MgHgSe2 (R3m), +1.6% biaxial strain in the (0001) plane by MACE-MPA-0 (machine-learned potential) (remark: without LO-TO splitting) => highest optical phonon frequency at Γ 257 cm-1